CH3F/Si(100)-(2×1) with OH and H on opposite ends of each dimer and every OH on the same side of the row, non-dissociative adsorption, θ = 0.85 nm⁻²
functional: ωB97M-V//r²SCAN+rVV10
remark: not checked against measurements
adsorption energy (negative if bound): -0.33 eV